{"formula": "6H-CSi", "xc": "PBE0@PBE", "theoretical band gap [eV]": 3.56, "experimental value": "band gap = 2.86 eV (6H, 298 K, indirect)"}
{"formula": "Al3PN2", "sg": "I-4m2", "xc": "PET-OMAD-S (machine-learned potential)", "elastic constant C44 [GPa]": 93.90, "Poisson's ratio (Hill average)": 0.295, "Vickers hardness (empirical estimate) [GPa]": 10.29, "longitudinal speed of sound in a polycrystal [km/s]": 8.944, "transverse speed of sound in a polycrystal [km/s]": 4.821, "elastic Debye temperature [K]": 677.9}
{"formula": "BCa₃N₃", "sg": "P4/mmm", "xc": "PBEsol", "remark": "without LO-TO splitting", "highest zone-center phonon frequency [cm-1]": 1699}
{"formula": "K2PdBr4", "sg": "P4/mmm", "case": "+3% uniaxial strain along [001]", "xc": "r²SCAN", "energy relative to the unstrained cell [meV/atom]": 1.636, "uniaxial stress, positive in tension [GPa]": 0.552}
{"formula": "Ga₃Ni₂", "sg": "P3̄m1", "xc": "PBEsol", "lattice constant a [Å]": 4.004, "lattice constant c [Å]": 4.862, "density [g/cm³]": 8.035, "mean distance to the nearest neighbour [Å]": 2.417, "shortest distance from Ga to its first shell of neighbours [Å]": 2.412, "longest distance from Ga to its first shell of neighbours [Å]": 2.898, "experimental value": "a = 4.05, c = 4.89 Å (D5_13)"}
{"formula": "CN₂NbTi₂", "sg": "I4mm", "xc": "SCAN", "remark": "doubtful: it includes the strain energy of another functional's geometry", "formation energy [eV/atom]": -1.39}
{"formula": "B₆MoV₂", "sg": "R3̄m", "xc": "r²SCAN", "remark": "doubtful: it includes the strain energy of another functional's geometry", "formation energy [eV/atom]": -0.60}
{"formula": "WSi3C4", "sg": "P3m1", "xc": "PBE", "theoretical band gap [eV]": 0.00}